DFT results

[r2SCAN + spin-orbit coupling] tetragonal double perovskite Sr2GaSbO6, p-type carriers: Seebeck coefficient at 900 K and a carrier concentration of 1e+18 cm⁻³ = 826 uV/K, Seebeck coefficient at 900 K and a carrier concentration of 1e+19 cm⁻³ = 627 uV/K, Seebeck coefficient at 900 K and a carrier concentration of 1e+20 cm⁻³ = 429 uV/K, Seebeck coefficient at 900 K and a carrier concentration of 1e+21 cm⁻³ = 231 uV/K
[r2SCAN+rVV10] ordered Ba0.5Ca0.5Te2 in P4/nbm, at 300 K: phonon frequency below which 50% of the heat is carried = 34 cm⁻¹, phonon frequency below which 90% of the heat is carried = 76 cm⁻¹
[r2SCAN + spin-orbit coupling] kesterite-type Cu2ZnSiSe4 (remark: The undoped crystal's own electrons and holes change the coefficient by 10 μV/K or more up to 10¹⁸ per cm³ at 900 K, and the second set's often at heavier doping and lower temperature too. Those values hang on the gap, and on giving electrons and holes the same relaxation time. r2SCAN usually makes a gap too narrow. HSE06 gives these bands a gap of 1.87 eV): intrinsic electrical conductivity divided by the relaxation time at 600 K = 0.00012 ×10¹⁸ per Ω m s, intrinsic electrical conductivity divided by the relaxation time at 900 K = 0.0086 ×10¹⁸ per Ω m s
[r2SCAN+U] MgMnAsO6 in P-31c: magnesium phonon band centre = 267 cm⁻¹, manganese phonon band centre = 321 cm⁻¹, arsenic phonon band centre = 245 cm⁻¹, oxygen phonon band centre = 475 cm⁻¹
[r²SCAN] 6H-BaRuO3 in P63/mmc: lattice vibrational free energy at 50 K = 53 meV per atom, lattice vibrational free energy at 100 K = 51 meV per atom, lattice vibrational free energy at 200 K = 38 meV per atom, lattice vibrational free energy at 298 K = 17 meV per atom, lattice vibrational free energy at 600 K = -86 meV per atom, lattice vibrational free energy at 1000 K = -279 meV per atom
[r²SCAN] EuSbO4 in P21/c, at 600 K: median heat-carrier MFP = 14 nm, median group velocity of heat-carrying phonons = 2.9 km/s, τ_median of heat-conducting phonons = 4.8 ps
[r²SCAN] TlBa2CuHgO5 in I4mm (remark: has imaginary modes; without LO-TO splitting): highest phonon wavenumber at q = 0 (without LO–TO splitting) = 614 cm⁻¹
[r²SCAN] CeHf7O16 in P-1 (remark: without LO-TO splitting): highest phonon wavenumber at q = 0 (without LO–TO splitting) = 767 cm⁻¹
[r2SCAN+U] BaCaCrF7 in P2/c: Δa/a (%) per 1% ΔV/V = 0.34, relative change in lattice constant b (%) for a volume expansion of 1% = 0.40, percentage change in lattice constant c for a volume change of 1% = 0.26
[r²SCAN] MgInAlO4 in P4122, at 600 K: lattice thermal conductivity along the a axis within a single 100 nm grain = 5.6 W m-1 K-1, phonon thermal conductivity in the b direction inside one 100 nm grain = 5.6 W m-1 K-1, intragrain lattice thermal conductivity along c for a grain size of 100 nm = 6.0 W m-1 K-1
[PBEsol + spin-orbit coupling] ScAu2 in I4/mmm: ρ(300 K) = 11.0 uOhm cm
[r2SCAN+U] NiInF6 in P-1, at 600 K: cutoff frequency for 50% of the phonon heat transport in 100 nm grains = 59 cm⁻¹, cutoff frequency for 90% of the phonon heat transport in 100 nm grains = 172 cm⁻¹